First-principles data

K2Na2ThS4 [#12]
functional: PBEsol
volume: 29.4 Å3/atom

AuPd2Zn [#123]
functional: PBEsol
volume: 14.9 Å3/atom

LaAg2Sn2 [I4/mmm]
functional: PBEsol
volume: 23.8 Å3/atom

Ca4TeSBr2 [#10]
functional: LDA
volume: 26.1 Å3/atom

Mg4Al3GaAs4O4 [#1]
functional: HSE06
volume: 16.7 Å3/atom

Sc2Cd [Cmcm]
functional: vdW-DF-cx
volume: 21.8 Å3/atom

Hf2TiN [#65]
functional: HSE06
volume: 16.4 Å3/atom

Nb2PdSi2 [#71], +1.5% uniaxial strain along [100]
functional: LDA
volume: 14.8 Å3/atom

AuCd-type NbPt, +0.8% uniaxial strain along [001]
functional: r2SCAN+D3(BJ)
volume: 16.0 Å3/atom

Ag2CdGeS2Se2 [#42]
functional: r²SCAN
volume: 24.7 Å3/atom

Ni2Ag3 [R-3m]
functional: EAM (force field)
volume: 15.1 Å3/atom

Cu2In2TeS3 [#5]
functional: PET-OMAD-S (machine-learned potential)
volume: 22.7 Å3/atom